Simulation summary

Q: What does DFT-PBEsol give for NiIr2Si2 [P-3m1]?
A: The volume per atom is 13.3 Å³ per atom.